According to DFT (r2SCAN), Al on the Co site at the coincidence interface between B20 CoSi(001) and N-terminated TiN(111) (1 solute per 1.15 nm², 6:15 surface unit cell match, twist angle 0°, TiN strain 1.5% and -2.4%) (remark: not checked against measurements; an idealized interface, with no sites tried inside the TiN; r2SCAN probably overstates its magnetism; may not be fully relaxed; the host has moments that may be an artifact; the interface was relaxed in a higher electronic state) has a surface segregation energy of a substitutional solute from bulk CoSi onto the CoSi fracture surface (< 0 when bound) of -1.32 eV.